- Ge₂Ti₃ (P4/mbm): G₀W₀@r²SCAN G0W0 quasiparticle lifetime of electrons 2 eV above the Fermi level 5.3 fs, electron inelastic mean free path λ at 2 eV in the G0W0 approximation 0.9 nm, electron inelastic mean free path λ at 5 eV in the G0W0 approximation 0.3 nm, inelastic lifetime τ of 2 eV holes in the G0W0 approximation 4.9 fs, inelastic mean free path (IMFP) of 2 eV holes from G₀W₀ 1.5 nm